Crystal & Symmetry & Case & Theory & Remark & Result \\
\hline
Si2N2O & Cmc21 & Mn on Si's site, charge 0, spin 3/2, about C1 symmetry, nucleus: Si with 1 O at 1.62 Å and 3 N at 1.72 to 1.73 Å, 2.97 Å from the atom with the most spin & DD-PBE0 on HSE06 geometries & - & net spin within the atom's Voronoi cell 0.006 electrons \\
h-boron nitride & #194 & defect pair of an O substitutional on N and an O substitutional on N, at the measured lattice, charge +1, spin 1/2, about Cs symmetry, nucleus: N with 3 B at 1.44 to 1.46 Å, 1.46 Å from the atom with the most spin & r2SCAN on HSE06 geometries & in a test radical the isotropic part was over 25% off the all-electron value & isotropic part of the nitrogen-14 hyperfine tensor 11.5 MHz; axial part b of the ¹⁴N hyperfine interaction (A∥ = a_iso + 2b) 2.02 MHz \\
H3O⁺-mediated Ga–O bond hydrolysis in GaF2(H2O)–OGa(OH)2(H2O) (Ga2O3 cluster model) in aqueous solution & - & 3 further explicit waters, etchant at 1 mol/L, hydrolysis & LC-ωPBE-D3(BJ)/SMD//B3LYP-D4 & this method missed its lab check; the change with temperature is unreliable; the metal has fewer neighbors than in many solids, so may react far more easily than its film; the metal may hold too few waters; ωB97M-V's barriers on metals are below measured ones; forms with a further bridge, which can be much lower, were left out & log10 of the per-bond transition state theory rate in s⁻¹ at 80 °C in 1 M etchant 5.7 \\
amorphous Ga-Zn-O with Ga:Zn = 2:1 & - & O atom (bonded to 2 Ga and 2 Zn; to 2 Ga and 1 Zn without the defect; 2.57 Å from the defect) at an O vacancy (charge +2; the missing O was bonded to 2 Ga and 1 Zn; nearest metals Ga at 2.0 Å, Ga at 2.3 Å, Zn at 2.5 Å, Ga at 3.1 Å and Ga at 3.4 Å) & HSE06 on r2SCAN geometries & such values missed their lab check; a learned potential made the glass; includes a lasting rearrangement of the glass; the sign means little, as η is near 1 & ¹⁷O quadrupolar coupling constant C_Q 2.94 MHz \\